Calculations on CsAgIn2O4 (P-3m1) with r2SCANh yield a net spin moment of 0.0 μ_B/atom.
Calculations on MgAg7BeIn23As16Se16 (P1) with DFT (r2SCAN) yield a net spin moment of 0.0 μ_B/atom.
Calculations on LiCuI2 (I-42d) with HSE06+D3 yield a net spin moment of 0.0 μ_B/atom.
Calculations on SnGeF4 (Cmce) with r2SCAN+rVV10 yield a net spin moment of 0.0 μ_B/atom.
With DFT (r2SCAN), we obtain for Sc3Zr4CuSi5AsS5 (Cmcm) a net spin moment of 0.0 μ_B/atom.
Calculations on Zn15Ti16SnO48 (R3) with r2SCANh yield a net spin moment of 0.0 μ_B/atom.
Calculations on Ta6PdSb (Cmcm) with DFT-PBEsol yield a net spin moment of 0.0 μ_B/atom.
With DFT (r2SCAN), we obtain for Sc7W9C16 (R-3m) a net spin moment of 0.0 μ_B/atom.
With r2SCAN+rVV10, we obtain for HgZn34PtTe36 (Cm) (remark: the magnetic order is undecided) a net spin moment of 0.0 μ_B/atom.
With DFT (r2SCAN), we obtain for PmAlO3 (R-3c) (remark: 4f moments left out) a net spin moment of 0.0 μ_B/atom.
Calculations on Mg3WO6 (R3) with hybrid DFT (HSE06) yield a net spin moment of 0.0 μ_B/atom.
Calculations on YHf3Sb2 (P4/nmm) with DFT (r2SCAN) yield a net spin moment of 0.0 μ_B/atom.
Calculations on Y5AgAlBi (Fmmm) with DFT (r2SCAN) yield a net spin moment of 0.0 μ_B/atom.
Calculations on Ti8Pt8Si7Sb (F-43m) with DFT (r2SCAN) yield a net spin moment of 0.0 μ_B/atom.
Calculations on K2NiO2 (I4/mmm) with DFT (r2SCAN) yield a net spin moment of 0.0 μ_B/atom.
Calculations on VNi2Bi (Cmcm) with DFT (r2SCAN) yield a net spin moment of 0.0 μ_B/atom.
Calculations on Ca2GeSiN4 (I-4) with hybrid DFT (HSE06) yield a net spin moment of 0.0 μ_B/atom.
With DFT (r2SCAN), we obtain for CdAlAsS (Pmn21) a net spin moment of 0.0 μ_B/atom.
With DFT-PBEsol, we obtain for NaReN2F (P4/mmm) a net spin moment of 0.0 μ_B/atom.
With DFT (r2SCAN), we obtain for TiWO4 (I41md) a net spin moment of 0.0 μ_B/atom.
With r2SCAN+rVV10, we obtain for HgCd4Se5 (P3m1) a net spin moment of 0.0 μ_B/atom.
Calculations on Sc11ThN12 (P4/mmm) with DFT (r2SCAN) yield a net spin moment of 0.0 μ_B/atom.
Calculations on Ni10Ge3O16 (R-3m) with r2SCAN+U (remark: the magnetic order is undecided) yield a net spin moment of 0.3 μ_B/atom.
With HSEsol, we obtain for layered hexagonal MgMoN2 a net spin moment of 0.0 μ_B/atom.